DFT results

Co2ZnGa [P4/mmm] was studied in DFT-r2SCAN, where its mean Bader basin volume (Co) equals 12.0 Å³, its mean Bader basin volume (Zn) equals 11.4 Å³ and its mean Bader basin volume (Ga) equals 11.6 Å³.
Within r2SCAN+rVV10, Cr$_2$K$_5$S$_6$ [Cc] is found to have a mean Bader basin volume (K) of 22.5 Å³, a mean Bader basin volume (Cr) of 11.3 Å³ and a mean Bader basin volume (S) of 38.2 Å³.
Within r2SCAN+rVV10, PtRuBa$_2$P [P4/nmm] is found to have a mean Bader basin volume (Ba) of 28.6 Å³, a mean Bader basin volume (Ru) of 17.4 Å³, a mean Bader basin volume (Pt) of 37.4 Å³ and a mean Bader basin volume (P) of 23.6 Å³.
Within DFT-r2SCAN, BaCaLa2Ir [P4/mmm] is found to have a mean Bader basin volume (Ba) of 42.1 Å³, a mean Bader basin volume (Ca) of 19.5 Å³, a mean Bader basin volume (La) of 42.4 Å³ and a mean Bader basin volume (Ir) of 46.7 Å³.
Within r2SCAN+rVV10, La$_4$GeSb$_2$Te [P2/m] is found to have a mean Bader basin volume (La) of 24.5 Å³, a mean Bader basin volume (Ge) of 39.5 Å³, a mean Bader basin volume (Sb) of 44.2 Å³ and a mean Bader basin volume (Te) of 42.5 Å³.
Within r2SCAN+rVV10, SrAgCl4 [Pmmn] is found to have a mean Bader basin volume (Ag) of 19.2 Å³, a mean Bader basin volume (Sr) of 18.5 Å³ and a mean Bader basin volume (Cl) of 29.1 Å³.
Within DFT-r2SCAN, TlPdHo [P$\bar{6}$2m] is found to have a mean Bader basin volume (Ho) of 16.8 Å³, a mean Bader basin volume (Pd) of 23.1 Å³ and a mean Bader basin volume (Tl) of 25.3 Å³.
Within DFT-r2SCAN, TcLaSi [P4/nmm] is found to have a mean Bader basin volume (La) of 25.6 Å³, a mean Bader basin volume (Tc) of 18.9 Å³ and a mean Bader basin volume (Si) of 21.4 Å³.
La$_2$Cl$_3$ [C2/m] was studied in r2SCAN+rVV10, where its mean Bader basin volume (La) equals 29.8 Å³ and its mean Bader basin volume (Cl) equals 31.0 Å³.
Within DFT-r2SCAN, Ni$_8$Co$_2$Mn [C2/m] is found to have a mean Bader basin volume (Mn) of 10.0 Å³, a mean Bader basin volume (Co) of 10.4 Å³ and a mean Bader basin volume (Ni) of 11.0 Å³.
Within DFT-r2SCAN, CaGa3Ge [Cm] is found to have a mean Bader basin volume (Ca) of 14.8 Å³, a mean Bader basin volume (Ga) of 20.7 Å³ and a mean Bader basin volume (Ge) of 26.6 Å³.
Within DFT-r2SCAN, Ba2Pt4SnSb3 [P-4m2] is found to have a mean Bader basin volume (Ba) of 25.2 Å³, a mean Bader basin volume (Pt) of 25.5 Å³, a mean Bader basin volume (Sn) of 21.1 Å³ and a mean Bader basin volume (Sb) of 23.0 Å³.
Mg14CrCu [Amm2] was studied in DFT-r2SCAN, where its mean Bader basin volume (Mg) equals 12.8 Å³, its mean Bader basin volume (Cr) equals 50.0 Å³ and its mean Bader basin volume (Cu) equals 46.6 Å³.
CaGeO2(OH)2 [Cc] was studied in DFT-r2SCAN, where its mean Bader basin volume (Ca) equals 11.9 Å³, its mean Bader basin volume (Ge) equals 7.9 Å³, its mean Bader basin volume (O) equals 15.3 Å³ and its mean Bader basin volume (H) equals 1.4 Å³.
Within r2SCAN+rVV10, Pb$_2$TlCsBr$_6$ [R3] is found to have a mean Bader basin volume (Cs) of 42.4 Å³, a mean Bader basin volume (Tl) of 36.4 Å³, a mean Bader basin volume (Pb) of 24.9 Å³ and a mean Bader basin volume (Br) of 42.5 Å³.
ReBa2TlN4 [P21/m, no. 11] was studied in DFT-r2SCAN, where its mean Bader basin volume (Tl) equals 28.0 Å³, its mean Bader basin volume (Ba) equals 25.5 Å³, its mean Bader basin volume (Re) equals 13.0 Å³ and its mean Bader basin volume (N) equals 17.2 Å³.